We ran r²SCAN on TiGa2 in I41/amd and found that its density of states at the Fermi energy is 0.31 per eV per atom.

When PdIrLaGe2 in P4/nmm is calculated with r²SCAN, the density of states at the Fermi energy is 0.53 per eV per atom.

When SnAu6Pd2 in P42/mnm is calculated with r²SCAN, the density of states at the Fermi energy is 0.35 per eV per atom.

When CuFe4Zr in F-43m is calculated with r²SCAN, the density of states at the Fermi energy is 0.40 per eV per atom.

When V5Zn in Cmmm is calculated with r²SCAN, the density of states at the Fermi energy is 0.80 per eV per atom.

We ran r²SCAN on InPd5Mg6 in Immm and found that its density of states at the Fermi energy is 0.33 per eV per atom.

We ran r²SCAN on Ru4Y5Si14 in P21/c and found that its density of states at the Fermi energy is 0.33 per eV per atom.

We ran r²SCAN on Zn3Rh2Y2 in C2/m and found that its density of states at the Fermi energy is 0.46 per eV per atom.

We ran r2SCAN+rVV10 on AuAg5Te4 in C2/m and found that its density of states at the Fermi energy is 0.31 per eV per atom.

When Ti4SnSe8 in R-3m is calculated with r²SCAN, the density of states at the Fermi energy is 0.49 per eV per atom.

We ran r²SCAN on CaAs3 in P-1 and found that its density of states at the Fermi energy is 0.019 per eV per atom.

When Zr3GeTe3 in I4132 is calculated with r2SCAN+rVV10, the density of states at the Fermi energy is 0.39 per eV per atom.

When YB12 in Fm-3m is calculated with r²SCAN, the density of states at the Fermi energy is 0.074 per eV per atom.

When Zn4Ag3Pt2 in C2/m is calculated with r²SCAN, the density of states at the Fermi energy is 0.24 per eV per atom.

When Mn4Pd5Pt4 in I4/m is calculated with r²SCAN, the density of states at the Fermi energy is 0.59 per eV per atom.

When NbTa4Ti in P-3m1 is calculated with r²SCAN, the density of states at the Fermi energy is 1.35 per eV per atom.

We ran r²SCAN on Ir4SmB4 in P42/n and found that its density of states at the Fermi energy is 0.25 per eV per atom.

We ran r²SCAN on In2AgZr2 in C2/m and found that its density of states at the Fermi energy is 0.57 per eV per atom.

We ran r²SCAN on Sn4Ag2Sc3 in C2/m and found that its density of states at the Fermi energy is 0.43 per eV per atom.

We ran r²SCAN on HfCoP in P21/m and found that its density of states at the Fermi energy is 0.31 per eV per atom.

We ran r2SCAN+rVV10 on Bi2ZnLa6 in P-62m and found that its density of states at the Fermi energy is 0.57 per eV per atom.

When Pd4HfScSi2 in Amm2 is calculated with r²SCAN, the density of states at the Fermi energy is 0.39 per eV per atom.

We ran r²SCAN on Cu2SmGe2 in I4/mmm and found that its density of states at the Fermi energy is 0.24 per eV per atom.

We ran r²SCAN on quadruple perovskite Ru4Cu3LaO12 and found that its density of states at the Fermi energy is 0.36 per eV per atom.

When GaZn2Cu3 in Cmmm is calculated with r²SCAN, the density of states at the Fermi energy is 0.19 per eV per atom.

We ran r²SCAN on Al2Ni2La3 in Pbcm and found that its density of states at the Fermi energy is 0.76 per eV per atom.

When Y4RuSb in C2/c is calculated with r²SCAN, the density of states at the Fermi energy is 0.86 per eV per atom.

We ran r²SCAN on Y3Pt in Pnma and found that its density of states at the Fermi energy is 0.97 per eV per atom.

When Ni2Ca2GeSi in P4mm is calculated with r²SCAN, the density of states at the Fermi energy is 0.67 per eV per atom.

We ran r²SCAN on AgCaP in P-62m and found that its density of states at the Fermi energy is 0.002 per eV per atom.

When FeMnZr6 in Amm2 is calculated with r²SCAN, the density of states at the Fermi energy is 0.93 per eV per atom.

When La4Ba3Te8 in C2/m is calculated with r2SCAN+rVV10, the density of states at the Fermi energy is 0.36 per eV per atom.